Simulation summary

Q: What does HSE06 give for interstitially incorporated C close to where the Al2O3 film meets the 4H-SiC(0001) substrate (3.1 Å into the amorphous Al2O3 from interface 1, the Si face, (0001), of 4H-SiC against Al2O3, bonded to 1 Al + 2 O at charge +2, bonded to 4 Al at charge -4) (remark: one site in one model; its depth differs with its charge; this method missed its lab check; includes rebonding)?
A: The mass-weighted structural difference between the equilibrium geometries in charge states +2 and 0 is 10.1 amu^½ Å.

Task: estimate the PBEsol on HSE06 geometries result for the Al_Hf–Ta_Hf pair in ZrHfO4 (Pc, monoclinic) (polar orthorhombic phase, Hf and Zr in alternate (001) planes, charge -1, spin 1/2, about C1 symmetry, nucleus: Hf with 7 O at 2.04 to 2.26 Å, 3.78 Å from the atom with the most spin).
Answer: site spin magnetisation (Voronoi-cell integration) 0.007 electrons

Q: What does RPBE//rev-vdW-DF2 give for the decomposition of chemisorbed or physisorbed CO2 to surface-bound CO and O on Al/Ru-terminated RuAl(110)?
A: The E_TS relative to the gas-phase reactant is 0.28 eV.

Task: estimate the r²SCAN+rVV10 result for one Cl2 molecule in amorphous carbon-doped silicon oxide (SiCOH) with a methyl/Si molar ratio of unity (represented by Si22C22O33H66) (transition-state structure in one cell's limiting constriction, whose centre lies 2.22 Å from the nearest atom of the undistorted network, shortest contact 2.73 Å from guest Cl to host H) (remark: the glass is a bond-switching model; for the intact gas, which may also react with the glass; what the saddle joins is unconfirmed; the barrier is only a lower bound for its path; a lower path may be missing).
Answer: maximum guest harmonic frequency in the frozen-host approximation 550 cm-1, 2nd highest harmonic vibrational wavenumber of the guest in the rigid glass 100 cm-1, 3rd highest harmonic frequency of the guest (host atoms fixed) 90 cm-1, 4th highest harmonic normal-mode frequency of the gas species with the glass network fixed 70 cm-1 and 5th highest harmonic normal-mode frequency of the gas species with the glass network fixed 60 cm-1